PBEsol on HSE06 geometries gives a B-on-Al substitution next to a B-on-Al substitution in 2H-aluminum nitride (charge -1, spin 1/2, about C1 symmetry, nucleus: B with 4 N at 1.52 to 1.72 Å, part of the defect, 3.79 Å from the atom with the most spin) (remark: this charge is never the stable one) an isotropic ¹¹B hyperfine coupling constant of -0.28 MHz, an A$_{dip}$(¹¹B) (A∥ = A$_{iso}$ + 2A_dip) of 0.24 MHz, an e²qQ/h for ¹¹B of -1.29 MHz and a Voronoi spin population of the atom of 0.001 electrons. r2SCAN with HSE06 band edges gives a Ba-on-Al substitution in cubic Al$_{8}$SbAs$_{7}$ (F$\bar{4}$3m, No. 216) (ordered alloy, 16e, As×4 at 2.48 Å on average, optimal growth conditions for the defect, Δμ_Ba = -2.39 eV, Δμ_Al = -0.4 eV (elemental reference)) (remark: not converged with the cell's size; the defect may not keep this charge in a larger cell; not checked against measurements) a formation energy at the VBM for charge state +1 of 3.66 eV. HSE06 predicts that a Nb-on-Hf substitution next to a Si-on-Hf substitution in monoclinic hafnium oxide (P2$_{1}$/c, No. 14) (N↑ − N↓ equivalent to 1 μB at q = +2 and 0 μB at q = +1) (remark: the same atoms are lower as another defect; such barriers missed their lab check, and real ones can be far lower) has a classical e⁻ capture barrier (CCD curve crossing, q$_{initial}$ = +2) of 1.80 eV. PW6B95-D3(BJ)//ωB97X-D3(BJ) predicts that the product complex of the gas-phase ligand exchange Ta((CH3)3CN)(N(CH3)2)3 + AlH(CH3)2 → TaH((CH3)3CN)(N(CH3)2)2 + Al(N(CH3)2)(CH3)2 (multiplicity = 1) (remark: not checked against measurements) has a H(298 K) − ΣH(free reactants, 298 K) of -185.4 kJ mol⁻¹. r2SCAN gives Co substituting for Si at the coincidence interface of C54 TiSi$_{2}$(001) with Ti-terminated TiN(111) (1.38 nm² per solute atom, 7:19 coincidence of surface unit cells, 4.2° in-plane rotation, strain in TiN of -3.1% and -3.6%, a-axis shortest and c-axis longest) (remark: not checked against measurements; an idealized interface, with no sites tried inside the TiN; may depend strongly on the coverage; the host has moments that may be an artifact; the interface was relaxed in a higher electronic state; the conductor would break within itself first) a surface segregation energy from a substitutional site in bulk TiSi$_{2}$ to the TiN fracture surface (negative if favorable) of -0.28 eV. r2SCAN with half a core hole predicts that an O atom (neighbours Ga at 1.84 Å (which has 4 O), Zn at 1.91 Å (4 O), In at 2.15 Å (5 O)) in amorphous oxide with a metal composition of In:Ga:Zn = 1:2:1 (quenched, defect-free, sample ID 6, 1 eV broadening applied, energy calibrant: measured ZnO peak) (remark: not checked against measurements; a learned potential made the glass) has a maximum cross-section σ$_{max}$ of the 1st of 3 O K-edge absorption peaks of 1.17 Mb, an absolute height of the 2nd of 3 peaks in the oxygen K-edge absorption spectrum of 0.58 Mb and an O K-edge XANES intensity at the top of peak 3 of 3 (as a cross section) of 0.42 Mb. r2SCAN predicts that a Zn atom (bonded to 4 O; 3.51 Å from the defect) at an O vacancy (charge +2; the missing O was bonded to 4 Zn; nearest metals Zn at 1.9 Å, Zn at 2.2 Å, Zn at 2.5 Å, Zn at 2.5 Å and Zn at 3.3 Å) in amorphous In-Zn oxide (In:Zn = 1:5) (remark: such values missed their lab check; a learned potential made the glass) has a ⁶⁷Zn quadrupolar coupling constant C_Q of 16.6 MHz and a η (EFG) of 0.09. HSE06 ΔSCF on r2SCAN geometries gives a Ga-on-Si substitution next to a Mg-on-Si substitution in alpha-quartz silica (P3$_{2}$21, No. 154) (charge -1, atom: Ga with 4 O at 1.77 to 1.97 Å, part of the defect) (remark: such values missed their lab check, which had only other elements) a Ga 2p core-level shift with respect to Ga_Si in the -1 charge state of 0.93 eV. rev-vdW-DF2//r2SCAN+rVV10 predicts that the reaction Sn* + 4 F* + 4 HBr(g) → Sn vacancy + SnBr4(g) + 4 HF(g) at a top Sn atom (originally bonded to 5 O and 1 F) on fluorinated (110) face of rutile-phase SnO$_{2}$ carrying 9.3 fluorine atoms per square nanometer (in-plane supercell area: 1.29 nm2) (remark: r2SCAN+rVV10 missed its lab check on which materials etch; sensitive to the slab's thickness) has an energy of the overall reaction per atom removed of 2.51 eV. HSE06 predicts that interstitial H near the interface of HfO2 on GaAs(110) (0.0 Å into the GaAs from interface 2, the lower (110) face of GaAs against HfO2, bonded to 1 H at charge +1, bonded to 1 Hf at charge -1) (remark: one site in one model; shallow levels aren't counted; the defect moves or rebonds away from this site) has a stable charge state q at E$_{F}$ = E$_{V}$ (GaAs) of 1 e and a stable charge state at the CBM of GaAs of -1 e. RPBE predicts that an Ag adatom on bare TaC(100) (remark: the same calculation in r2SCAN+rVV10 missed its lab check on barriers) has an adatom migration barrier for hopping in the most favorable direction of 0.032 eV. RPBE//rev-vdW-DF2 predicts that AlH(CH$_{3}$)$_{2}$ adsorbed on Al-terminated RuAl(100) precovered with 2.5 ethylcyclopentadienyl (EtCp) per nm² (periodic surface cell of 1.61 square nanometres) (remark: the same calculation in rev-vdW-DF2 missed its lab check on clean surfaces; the layer rearranges into a higher form than its reference, and a lower one may exist; the search may have missed a lower arrangement of the layer; the clean surface's cell may differ in width) has an adsorption energy penalty vs. the clean surface (positive = weaker binding) of 1.48 eV. r2SCAN gives the •Si≡O3 defect near the interface of SiO$_{2}$ on Si-strained Si$_{0.75}$Ge$_{0.25}$(110) (4.3 Å into the amorphous SiO2 from interface 2, total charge 0, reaction: Si-H + NH3 → Si-NH2 + H2) (remark: one path at one site in one model; an end point may not be fully relaxed; may include a change elsewhere in the stack; the path dips below its start; the path dips below its end; the reactants have a lower arrangement; not checked against measurements) a reaction energy ΔE$_{r}$ (E$_{FS}$ − E$_{IS}$) of -0.59 eV. ωB97M-V//ωB97X-D3(BJ) gives the gas-phase oxidative addition RhH(CO)3 + SiHCl3 → RhH2(SiCl3)(CO)3 (remark: this method missed its lab check on transition metals' reaction enthalpies) a reaction enthalpy ΔH$_{r}$ (298 K) of -81.1 kJ mol⁻¹, a Gibbs free energy of reaction at 100 °C and 1 bar of -14.8 kJ mol⁻¹, a Gibbs free energy of reaction at 200 °C and 1 bar of 3.8 kJ mol⁻¹, a Gibbs free energy of reaction at 300 °C and 1 bar of 22.2 kJ mol⁻¹ and a Gibbs free energy of reaction at 400 °C and 1 bar of 40.6 kJ mol⁻¹. rev-vdW-DF2 gives the band of the antisymmetric C-H stretch of CH3 bonded to Al and Ru (one mode per cell) at the reacting site after the step AlMe3 → AlMe2* + Me* on clean Ru(0001) surface (slab model with a cell area of 1.0 nm²) (remark: not checked against measurements; the product may have lower forms) an IR intensity per cell with the field normal to the surface of 0.3 km/mol. PBEsol ΔSCF on r2SCAN+rVV10 geometries predicts that a Cl atom (bonded to Si of the surface) of reacted Cl2 (split into Cl (on Ge) and Cl (on Si)) on Si0.5Ge0.5(100), with OH on each dimer's Si and H on its Ge, on alternate sides of the row (coverage 0.82 per nm²) (remark: not checked against measurements; one random arrangement of the alloy; other products may be lower) has a ΔBE(Cl 2p3/2) vs. Cl bonded to Cl in Cl$_{2}$(g) of -4.29 eV. PBEsol on rescaled r2SCAN geometries gives a free-standing 0.59 nm diameter [10-10] nanowire of Ti (P63/mmc) (8 atoms per repeat) (remark: not checked against measurements; partly reconstructed from the ideal cut) an energy per atom relative to the bulk crystal at 0 K of 1.572 eV/atom and a surface excess energy based on nominal area at 0 K of 2.19 J/m^2. r2SCAN predicts that an O atom (bonded to 1 In and 2 Ga; 3.91 Å from the defect) at interstitial H (charge -1; as a hydroxyl; nearest metals In at 2.6 Å, Ga at 2.8 Å, In at 2.9 Å, Ga at 3.0 Å and In at 3.1 Å) in amorphous oxide with a metal composition of In:Ga:Zn = 2:3:1 (remark: such values missed their lab check; a learned potential made the glass; metals trap two of the electrons, and in HSE06 such forms are almost never as stable as charge +1; includes a lasting rearrangement of the glass) has a ¹⁷O quadrupolar coupling constant C_Q of 4.12 MHz and a η (EFG) of 0.37. r2SCAN+rVV10 on rescaled rev-vdW-DF2 geometries gives H in place of one Ti atom 4.5 Å below the Si-terminated C49-TiSi2(021) surface (axes a < c < b, H sits at the side of the vacancy, whose formation is included) (remark: the same calculation in rev-vdW-DF2 missed its lab check on pure metals; the real surface would probably be partly covered by its own adatoms) an energy to substitute H for Ti, with H from ½ H$_{2}$(g) and Ti returned to Ti(s) of 3.95 eV. r2SCAN with half a core hole predicts that the O atom (of those within 4 Å) whose 1s level changes most at an O vacancy (charge 0) in amorphous In-Ga-O with In:Ga = 3:1 (remark: such values missed their lab check; a learned potential made the glass; some sites may ionize in a larger cell; some sites aren't minima in HSE06; some sites include a lasting rearrangement of the glass) has a normalized first moment of the O K-edge absorption spectrum over 528–548 eV (1 eV broadening, calibrated to the measured ZnO peak, 5-site average for O bound to 4 In) of 537.97 eV, a centre of gravity of the oxygen K-edge absorption spectrum in the range 528–548 eV (broadened by 1 eV, calibrated to the experimental ZnO peak), mean for the 3 sites with 1 In and 2 Ga nearest neighbours of 539.13 eV, an E$_{onset}$(defect) − E$_{onset}$(defect-free) for the O K edge of the same atom, averaged over 28 sites of -0.43 eV, a lowest value over 28 sites of the oxygen K-edge X-ray absorption onset shift, referenced to the same atom without the defect of -1.16 eV, a shift in the O K-edge onset energy relative to the same atom in the defect-free structure, highest value among 28 sites of 0.55 eV and a 1σ width of the distribution of O K-edge absorption onset shifts over 28 sites of 0.37 eV. r2SCAN on HSE06 geometries predicts that an Ir-on-Al substitution in corundum (alumina) (charge -3, spin 1/2, about C1 symmetry, nucleus: O with 3 Al at 1.78 to 1.88 Å, 2.55 Å from the atom with the most spin) (remark: this charge is never the stable one) has a ¹⁷O C$_{Q}$ of 2.71 MHz and a Voronoi spin population of the atom of 0.025 electrons. r2SCAN+rVV10//rev-vdW-DF2 predicts that the reaction CH3CH2I* → C2H5* + I* on Ir(111) precovered with 4.8 I per nm² (1.03 nm² cell) (remark: the same calculation in rev-vdW-DF2 missed its lab check on clean surfaces' barriers; further bonds break past the saddle) has an activation energy from the adsorbed reactant of 0.34 eV, a reverse activation energy relative to the separately adsorbed products of 1.08 eV and a difference in gas-referenced transition-state energy between the covered and clean surfaces (covered − clean) of 0.77 eV. r2SCAN gives a Mo-on-Mg substitution in cubic MgZn$_{3}$Se$_{4}$ (P$\bar{4}$3m, No. 215) (chemically ordered alloy) a nearest-neighbour distance d$_{NN}$ of Mo (neighbour: Se), charge -1 of 2.64 Å and a Mo dopant offset from the lattice site at q = -1 of 0.09 Å. r2SCAN gives an O vacancy near the interface of Al$_{2}$O$_{3}$ on cation-terminated In$_{0.5}$Ga$_{0.5}$As(001) (0.0 Å into the amorphous Al2O3 from interface 2, the lower cation-terminated (001) face of In0.5Ga0.5As against Al2O3, total charge 0, reaction: the O vacancy + H2 → 2 H on its cations) (remark: one path at one site in one model; the products have a lower arrangement; only H's modes are counted; not checked against measurements) a ΔE$_{ZPE}$‡ (forward, H) of -0.123 eV, a ΔZPE of the forward barrier for D of -0.087 eV, a zero-point correction to the reverse barrier with hydrogen of -0.082 eV, a zero-point vibrational energy correction to the reverse activation barrier, deuterium isotope of -0.058 eV, a zero-point energy of the products minus that of the reactants, with hydrogen of -0.041 eV and a reaction ZPE change, products minus reactants, with D of -0.029 eV.